Calculated properties

## triclinic BaAuF6 (P-1), at T = 300 K
r2SCAN meta-GGA results
phonon thermal conductivity: 2.0 W m-1 K-1
phonon thermal conductivity of the isotopically pure crystal: 2.0 W m-1 K-1
lattice contribution to the thermal conductivity with 100 nm grains: 1.7 W m-1 K-1
lattice thermal diffusivity (D_lat): 0.82 mm²/s
constant-volume heat capacity: 2.46 MJ/(m³ K)
Cv-weighted anharmonic phonon linewidth as % of frequency: 3.7